DFT results

| Formula | Space group | Case | Method | Remark | Isotropic ¹¹B hyperfine coupling constant [MHz] | A_dip(¹¹B) (A∥ = A_iso + 2A_dip) [MHz] | ¹¹B quadrupolar coupling constant CQ [MHz] | Spin density integrated over the atom's Voronoi cell [electrons] |
|---|---|---|---|---|---|---|---|---|
| h-BN | P63/mmc | nitrogen–nitrogen defect pair (N_B–N_B), at the measured lattice, charge -1, spin 1/2, about C1 symmetry, nucleus: B with 3 N at 1.46 to 1.49 Å, 2.5 Å from the atom with the most spin | PBEsol on HSE06 geometries | a lower, rearranged state exists | 10.8 | 1.59 | 2.55 | 0.019 |